When Cl5I2K3Mn2 (I4/mmm) is calculated with r²SCAN+U+rVV10, the effective mass of electrons in the (001) plane is 1.3 mₑ. We ran r²SCAN+rVV10 on BaK2S4Th (P2/m) and found that its m_e* along b is 0.57 mₑ, its electron effective mass along [101] is 0.65 mₑ and its electron effective mass along [10−1] is 2.3 mₑ. When BiBrPbS2 (P21/m) is calculated with r²SCAN+rVV10, the conduction-band effective mass at 14° from the c axis is 0.23 mₑ, the m_n* at 14° to the bc-plane normal is 0.39 mₑ and the m_e* along b is 0.67 mₑ. When Br6TaTl (C2/c) is calculated with r²SCAN+rVV10, the electron effective mass m_e* at 13° to [101] is 0.93 mₑ, the m_e* along b is 1.7 mₑ and the electron effective mass m_e* at 17° to [10−1] is 3.2 mₑ. We ran r²SCAN+U on Fr3WF8 (I-42m) and found that its effective mass of electrons in the (001) plane is 3.7 mₑ and its electron effective mass along c is 2.9 mₑ. We ran r²SCAN+rVV10 on Cs3LaSe6Tm2 (C2/m) and found that its m_e* along b is 0.47 mₑ, its effective mass of electrons at an angle of 6° to the crystallographic a axis is 0.48 mₑ and its electron effective mass m_e* at 6° from the (001) normal is 0.57 mₑ. We ran r2SCAN on Sr2CmSbO6 (P21/c) and found that its m_e* along b is 0.40 mₑ, its effective mass of electrons at an angle of 2° to the crystallographic a axis is 0.41 mₑ and its electron effective mass m_e* at 2° from the (001) normal is 0.46 mₑ. When Ca3Cu2O4F2 (I4/mmm) is calculated with r2SCAN, the effective mass of electrons in the (001) plane is 0.71 mₑ. We ran r²SCAN+U on Mn2TeO6 (Pbcm) and found that its electron effective mass along c is 0.62 mₑ, its electron effective mass along the a axis is 4.0 mₑ and its m_e* along b is 6.4 mₑ. We ran r²SCAN+rVV10 on Br6ILiNa2 (P1) and found that its conduction-band effective mass at 2° from the c axis is 1.3 mₑ, its electron effective mass m_e* at 18° to [11−1] is 9.6 mₑ and its electron effective mass m_e* at 23° to [1−10] is 20 mₑ. When ORbS2U (P21/m) is calculated with r²SCAN+rVV10, the m_e* along b is 12 mₑ. We ran r²SCAN+rVV10 on FHfN (Pmmn) and found that its m_e* along b is 0.34 mₑ, its electron effective mass along the a axis is 0.99 mₑ and its electron effective mass along c is 38 mₑ. We ran r²SCAN+rVV10 on Br4CsRe (Pbca) and found that its m_e* along b is 13 mₑ and its electron effective mass along the a axis is 24 mₑ. We ran r²SCAN+rVV10 on AgNa2PaTe4 (P2/m) and found that its m_e* along b is 5.3 mₑ and its electron effective mass m_e* at 5° to [101] is 13 mₑ. When C12H12O3S (P-1) is calculated with r²SCAN+rVV10, the electron effective mass m_e* at 6° to [10−1] is 2.4 mₑ, the electron effective mass at 11° from the b axis is 4.9 mₑ and the electron effective mass m_e* at 25° to [101] is 34 mₑ. When Br2ClK3 (P-3m1) is calculated with r²SCAN+rVV10, the effective mass of electrons in the (001) plane is 0.41 mₑ and the electron effective mass along c is 0.40 mₑ.